Computed values

According to DFT-HSE06, SrPd₂Tl₂ in #62 has a calculated energy band gap of 0.0 eV. At the DFT-r2SCAN level, HgCd2O3 in C2/m shows a cell volume per atom of 15 A^3/atom. According to HSE06+D3, Al(CH₄ON₂)(CH₄PO₃N₂)(CH₅PO₃N₂)₂(OH)₂ in #1 has a magnetization M of 0.0 Bohr magnetons per atom. According to DFT-HSE06, La3SbN2 in P-3m1 has a calculated energy band gap of 0.0 eV.